First-principles data

1. BeZnS₂ (Cm): r2SCAN mean atomic volume 17.0 Å^3/atom
2. Cs2UO4 (I4/mmm), (100) surface, 6.6 Å film: PBEsol γ_surf 0.51 J m-2
3. Ga6Te4SeS, neutral Te vacancy (site 4 of 4) in a sheet, 60-atom cell: r2SCAN calculated largest Eg near the Fermi energy 1.292 eV, calculated HOMO-LUMO energy gap ΔEHL 1.292 eV
4. MgCuAs (P3m1), (11-20) surface, 4.1 Å film: HSE06 IP 5.09 eV
5. Be2Si2AsP3 (C2): HSE06 calculated band-gap energy 1.65 eV
6. CoNiCuSi (F-43m), neutral Ni-on-Cu antisite defect, 32-atom host supercell, chemical potentials taken from the elemental phases: r2SCAN+rVV10 E_form -0.12 eV
7. PbGeGa2F10 (C2): PBEsol electron effective mass 0.61 mₑ
8. ScSb₃Se₄Te₂ (Pm), 2D sheet, 2-layer: MVS (remark: doubtful) IP 3.93 eV